Simulation summary

Compound	Symmetry	System	Method	Remark	Result
hydroxylated m-ZrO2(-111) surface at a bridging OH coverage of 4.5 nm⁻²	-	band of the bend of OH bonded to two Zr (the higher in wavenumber of 2 such; 6 modes per cell), in-plane cell area of 1.3 nm²	r2SCAN+rVV10	such values missed their lab check in r2SCAN+rVV10	harmonic wavenumber of the lowest mode in the band 764 cm^-1; maximum harmonic wavenumber among the band's modes 784 cm^-1; harmonic wavenumber ν̃ probed by a surface-normal electric field 771 cm^-1; harmonic vibrational frequency (E ∥ surface) 776 cm^-1
gas-phase reaction Sn(nBu)Cl3 → SnHCl3 + C4H8	-	C4H8: 1-butene	transition-state theory on CCSD(T)//PBE0-D3(BJ)	not checked against measurements	log10(k∞/s⁻¹) at 200 °C -19.4; log10(k∞/s⁻¹) at 300 °C -13.7; log10(k∞/s⁻¹) at 400 °C -9.6
gas-phase reaction Rh(Me-amd)(CO)2 → Rh(CO)2 + Me-amd	-	Me-amd: N,N'-dimethylacetamidinato	a collision-limit estimate on r2SCAN-D4//PBE0-D3(BJ)	not checked against measurements	log10 k∞ (s⁻¹), upper bound, 200 °C -20.4; log10 k∞ (s⁻¹), upper bound, 300 °C -13.3; log10 k∞ (s⁻¹), upper bound, 400 °C -8.3
aluminum	Fm-3m	H interstitial at the (111) intrinsic stacking fault, with respect to its lowest-energy site in the bulk	r2SCAN (VASP)	not checked against measurements	site energy ΔE for 6-fold Al coordination, 0.0 Å from the central plane of the planar defect 0.021 eV; site energy ΔE for 3-fold Al coordination, 1.9 Å from the central plane of the planar defect -0.036 eV; site energy ΔE for 4-fold Al coordination, 2.9 Å from the central plane of the planar defect -0.022 eV; site energy ΔE for 4-fold Al coordination, 4.1 Å from the central plane of the planar defect -0.042 eV; site energy ΔE for 6-fold Al coordination, 11.5 Å from the central plane of the planar defect 0.099 eV
RuO4 adsorbed on Ru(0001) precovered with 7.9 H per nm²	-	1.02 nm² cell	optB88-vdW//rev-vdW-DF2	the same calculation in rev-vdW-DF2 missed its lab check on clean surfaces; an adsorbed state may be short-lived; it may split as it lands; a ligand has nearly left the adsorbed molecule	change in adsorbate binding energy from the clean surface (positive = weakened, negative = strengthened) 0.41 eV
polar orthorhombic (Pca21) Hf0.5Zr0.5O2 with Sc on 6.25% of the cation sites, compensating vacancies on 1.56% of the O sites and uncompensated vacancies on 1.56% of the O sites	-	stress-free, one quasi-random Hf15Zr15Sc2O62 cell, single domain, axis 1 the long one and 3 along the polarization as counted from fluorite	r2SCAN+rVV10	not checked against measurements	piezoelectric coefficient d33 -2.6 pm/V; piezoelectric coefficient d31 -2.0 pm/V; piezoelectric coefficient d32 -2.3 pm/V; piezoelectric coefficient d15 -2.5 pm/V; piezoelectric coefficient d24 7.1 pm/V; d33,f piezo coefficient of a clamped thin film (c-axis direction) -3.99 pm/V
germanium–tungsten neutral-atom pair in isolation	-	lowest state found, referenced to the free atoms	scalar-relativistic ωB97M-V	not checked against measurements	interatomic potential energy U(r) at r = 0.8 Å 469.7 eV; interatomic potential energy U(r) at r = 0.9 Å 285.5 eV
amorphous SiO2 with 4.1 OH per nm²	-	reaction [C2H3O2]* + Hf(NMe2)4 → NMe2* + [C2H3O2]Hf(NMe2)3 (Hf(NMe2)4 = tetrakis(dimethylamido)hafnium) at a full inhibitor layer of acetic acid (bound by AcOH + OH* → C2H3O2* + H2O; 3.4 per nm²), less one molecule per cell,, 1.45 nm² cell, gas at 10 Pa	transition-state theory on optB88-vdW//r2SCAN+rVV10	not checked against measurements; an unconfirmed saddle; one patch of a glass that a learned potential made; the slab has a lower form; with estimated vibrations	log10(k/s⁻¹) from the adsorbed state at 250 °C 9.3